According to r2SCAN meta-GGA, VRh₄Pt [Cmmm] has a states at Fermi level with spin-orbit coupling of 0.71 per eV per atom and a cohesive energy with spin-orbit coupling of 5.46 eV/atom.
At the r2SCAN meta-GGA level, Pr₃Au₆Sn₅ [Pmmn] shows a states at Fermi level with spin-orbit coupling of 0.36 per eV per atom.
According to r2SCAN meta-GGA, La₅MnPb₃ [Pbcm] has a states at Fermi level with spin-orbit coupling of 0.60 per eV per atom.
At the r2SCAN meta-GGA level, HfTi₅Ga₆ [Immm] shows a states at Fermi level with spin-orbit coupling of 0.62 per eV per atom.
According to r2SCAN meta-GGA, Zr3TiAu4 [P4mm] has a states at Fermi level with spin-orbit coupling of 0.52 per eV per atom.
At the r2SCAN meta-GGA level, Sc₈Sb₃PTe₄ [R3̄m] shows a states at Fermi level with spin-orbit coupling of 0.58 per eV per atom.
According to r2SCAN meta-GGA, La₅Ir₂In₂ [Cmce] has a states at Fermi level with spin-orbit coupling of 0.74 per eV per atom.
At the r²SCAN+rVV10 level, Tl₂AuSnI₆ [R3] shows a states at Fermi level with spin-orbit coupling of 0.14 per eV per atom.